Task: estimate the the free ion's multiplets result for Sm16AsS15 (P4/mmm, No. 123).
Answer: effective magnetic moment of the free f ion at 300 K 1.6 Bohr magnetons